Simulation summary

## Al2Ir3Mn(10-10) (space group P-3m1, trigonal), 3.7 Å thick
r²SCAN+SOC results
vacuum work function: 4.64 eV

## MoVPtSe6 (space group Cm, monoclinic), free-standing 2D crystal, 2 monolayers
r²SCAN+rVV10 results
vacuum work function: 5.67 eV

## Co2HfSc(110) (space group P4/mmm, tetragonal), 6.6 Å thick
PBEsol results
vacuum work function: 4.11 eV

## Ir5Ti(010) (space group Cmmm, orthorhombic), 11.6 Å thick
r2SCAN results
vacuum work function: 5.01 eV

## Al6Au2Pd(100) (space group Immm, orthorhombic), 6.3 Å thick
r²SCAN+SOC results
vacuum work function: 4.66 eV

## Zn2IrTi(010) (space group P21/m, monoclinic), 8.5 Å thick
r2SCAN results
vacuum work function: 4.61 eV

## Rh5Ge3(100) (space group Pbam, orthorhombic), 8.1 Å thick
r2SCAN results
vacuum work function: 4.52 eV

## Pd2Mo(001) (space group Cmcm, orthorhombic), 11.1 Å thick
SOGGA results
vacuum work function: 5.01 eV